BN (Fmm2)
functional: GW (G0W0@HSE06)
calculated energy band gap: 5.4 eV
measured: BN (phase not stated): band gap = 6.4 eV (300 K, indirect)

ScIn3AlN5 (R3m), ε_[1-100] = +3%, uniaxial
functional: DD-RSH-CAM
calculated direct band gap: 1.524 eV

MgSiO3 (R3c), at 1.5 GPa
functional: DFT-r2SCAN
a-axis lattice constant: 4.816 Å
lattice constant c: 12.40 Å
D_calc: 4.015 g/cm³
nearest-neighbor distance averaged over all atoms: 1.801 Å
minimum first-shell distance around Si: 1.754 Å
maximum distance from Si to its first-shell neighbors: 1.854 Å
measured: MgSiO3 (phase not stated) at ambient pressure: density = 3.16 g/cm³

TiRuNiAl (P4mm)
functional: DFT-PBEsol
average volume per atom: 13 Å3/atom